Simulation summary

POFCl2 (No. 14), at 4 GPa; r2SCAN+D3(BJ); distance from phosphorus to the furthest atom in its first coordination sphere 1.531 Å; volume change -18.47 %
NbTa2AsP2 (No. 38); DFT-r2SCAN; distance from phosphorus to the furthest atom in its first coordination sphere 2.547 Å